First-principles data

With PBEsol + spin-orbit coupling, we obtain for the Yb-Mg compound YbMg2 (space group P6_3/mmc) a phonon cutoff energy of 38 meV.

With r²SCAN, we obtain for lanthanum oxide (La2O) (space group P4/mmm) a phonon cutoff energy of 39 meV.